initially bare a-InGaZnO4 with 3.4 HCl adsorbed per nm², cell area 1.16 nm²
functional: r2SCAN+rVV10
remark: a rebuilt layer, which a real surface needn't reach; from a provisional projection; one patch of a glass that a learned potential made
initial-state average ICOHP of the back bonds to O left unbroken, for surface Zn that gains 1 added Cl neighbours: -2.01 eV
post-modification mean ICOHP of surviving back bonds to O at surface Zn bonded to 1 added Cl: -1.82 eV

initially bare α-Al2O3(1-102), after replacing 4.1 O per nm² by 2 Cl each, 1.22 nm² cell
functional: r2SCAN+rVV10
remark: a rebuilt layer, which a real surface needn't reach; from a provisional projection
initial-state average ICOHP of the back bonds to O left unbroken, for surface Al that gains 1 added Cl neighbours: -4.71 eV
post-modification mean ICOHP of surviving back bonds to O at surface Al bonded to 1 added Cl: -4.86 eV

initially bare tetragonal SrTiO3(001), TiO2-ended, after replacing 9.9 O per nm² by S, cell area 1.21 nm²
functional: r2SCAN+rVV10
remark: a rebuilt layer, which a real surface needn't reach; from a provisional projection
initial-state average ICOHP of the back bonds to O left unbroken, for surface Sr that gains 2 added S neighbours: -0.57 eV
post-modification mean ICOHP of surviving back bonds to O at surface Sr bonded to 2 added S: -0.65 eV

hydroxyl-terminated cubic bixbyite Y2O3(111) carrying 3.1 bridging OH groups per nm², after 2.1 OH groups per nm² were each replaced by one Br, cell area 1.94 nm²
functional: r2SCAN+rVV10
remark: from a provisional projection
initial-state average ICOHP of the back bonds to O left unbroken, for surface Y that gains 1 added Br neighbours: -3.67 eV
post-modification mean ICOHP of surviving back bonds to O at surface Y bonded to 1 added Br: -3.74 eV

initially bare a-HfO2 with 10.0 HCl adsorbed per nm², cell area 1.20 nm²
functional: r2SCAN+rVV10
remark: a rebuilt layer, which a real surface needn't reach; from a provisional projection; one patch of a glass that a learned potential made
bond-averaged ICOHP before surface treatment for the retained back bonds to oxygen of a raised surface hafnium atom binding 3 added Cl: -5.42 eV
ICOHP_avg of retained Hf–O back bonds following the modification step (lifted surface Hf coordinated by 3 introduced Cl): -5.47 eV

rearranged OH-terminated amorphous Ta2O5 after adsorption of 3.1 HCl/nm², cell area 1.27 nm²
functional: r2SCAN+rVV10
remark: from a provisional projection; one patch of a glass that a learned potential made; the starting surface has a lower form
initial-state average ICOHP of the back bonds to O left unbroken, for surface Ta that gains 1 added Cl neighbours: -6.44 eV
post-modification mean ICOHP of surviving back bonds to O at surface Ta bonded to 1 added Cl: -6.20 eV

a rearranged form of bare monoclinic ZrO2(001), after adsorbing 2.8 HBr per nm², 1.07 nm² cell
functional: r2SCAN+rVV10
remark: a rebuilt layer, which a real surface needn't reach; from a provisional projection
initial-state average ICOHP of the back bonds to O left unbroken, for surface Zr that gains 1 added Br neighbours: -4.83 eV
post-modification mean ICOHP of surviving back bonds to O at surface Zr bonded to 1 added Br: -4.52 eV